Calculated properties

compound  space group  case  functional  volume [Å³ per atom]
MoW₂S₂Se₄  #156  -  r²SCAN+D3(BJ)  20.2
In₆N₃PAs₂  #156  ordering with P3m1 symmetry, 8% of pairs unlike  PET-MAD-S 1.6 (machine-learned potential)  21.0
Ru2NiAl2  I4mm  +2.4% uniaxial strain along [001]  GGA-PBEsol  12.8
La₂Ag₂Cu intermetallic  #12  -  HSE06  25.5
BaScAuTe3  Cmcm  -1.6% biaxial strain in the (001) plane  r²SCAN  30.0
PtAu₁₅ intermetallic  #187  -  r²SCAN  17.4
NbPb2S5Se  P3m1  -  r²SCAN+rVV10  23.2
ordered Sr₀.₅Ca₀.₅Mg₂Al₂N₄  #1  -  SevenNet-0 (machine-learned potential)  12.5